Q: What does r2SCAN give for BaGd2PtO5 [P4/mbm, tetragonal]?
A: The bulk modulus B is 144 GPa.